{"compound": "LaAgSb2", "space_group": "P4/nmm", "system": "-2.4% biaxial strain in the (100) plane", "method": "r²SCAN", "mean atomic volume [A^3/atom]": 26}
{"compound": "Ni2RuSi6", "space_group": "I4/mmm", "system": "at p = 4.5 GPa", "method": "GGA-PBEsol", "mean atomic volume [A^3/atom]": 13}
{"compound": "Zr2TiPdSi4", "space_group": "Pm", "system": "+1.2% biaxial strain in the (010) plane", "method": "r²SCAN", "mean atomic volume [A^3/atom]": 17}
{"compound": "Ga2InN3", "space_group": "P3m1", "method": "vdW-DF-cx", "mean atomic volume [A^3/atom]": 13}